Computed values

We ran DFT (r2SCAN) on an O atom (bonded to 3 Ga at 1.82 to 1.95 Å) in amorphous Ga2O3 (defect-free, quenched sample 7) (remark: such values missed their lab check; a learned potential made the glass) and found that its quadrupole coupling C_Q of ¹⁷O is 6.27 MHz and its field-gradient asymmetry η is 0.27.
When Si on Ga's site next to Te on P's site in zinc-blende GaP [F-43m] (charge +1, spin 1/2, about C3v symmetry, nucleus: Ga with 4 P at 2.36 to 2.37 Å, 7.74 Å from the atom with the most spin, mean of 6 alike) is calculated with hybrid DFT (HSE06) (remark: this charge is never the stable one; rough, as it's sensitive to the k-mesh; the isotropic part lacks core polarization), the isotropic ⁶⁹Ga hyperfine coupling a is 13.8 MHz and the axial ⁶⁹Ga hyperfine coupling b (A∥ = a + 2b) is 0.51 MHz.